Calculated properties

Crystal & Space group & Case & Functional & Remark & Result \\
\hline
CsKPb$_2$Bi$_2$ & Cm & - & DFT (PBEsol) & doubtful: this method may have relaxed the cell to another structure than the given one & density of states within about 0.4 eV of the Fermi energy 0.309 states/eV per atom \\
YFePdSi$_2$ & I$\bar{4}$m2 & neutral Fe-site vacancy, 25-site supercell & r2SCAN meta-GGA & - & density of states within about 0.4 eV of the Fermi energy 0.492 states/eV per atom \\
TiPtTe$_4$ & P$\bar{3}$m1 & - & rVV10 & - & density of states within about 0.4 eV of the Fermi energy 0.580 states/eV per atom \\
Sc$_5$Sn$_2$Sb & I4/mcm & neutral Sc-site vacancy (11-fold site), 32-site supercell & AM05 & doubtful: the average over energy may be far from the value at the Fermi level itself, and can even change the other way & density of states within about 0.4 eV of the Fermi energy 1.129 states/eV per atom \\
TaMoS$_4$ & P$\bar{6}$m2 & - & rev-vdW-DF2 & - & density of states within about 0.4 eV of the Fermi energy 0.349 states/eV per atom \\
SrMg$_5$Y$_4$ & P4/mmm & neutral Mg-site vacancy (site 3 of 3), 40-site supercell & r2SCAN+rVV10 & - & density of states within about 0.4 eV of the Fermi energy 0.982 states/eV per atom \\
SnSi5C4Ge2 & Pmm2 & N substituting for C (site 1 of 4), 1 in 16 & r2SCAN+D3(BJ)-ATM & - & density of states within about 0.4 eV of the Fermi energy 0.130 states/eV per atom \\
Fe2Pt3Ni3 & Pmmm & - & r2SCAN meta-GGA & - & density of states within about 0.4 eV of the Fermi energy 0.618 states/eV per atom; degree of spin polarisation around E$_F$ -58.74 %; maximum site-projected spin moment 3.434 Bohr magnetons \\